The (100) surface plane of Pd2CuAl intermetallic (I4/mmm, #139) (10.0 Å slab) was studied in PBEsol, where its WF equals 4.68 eV.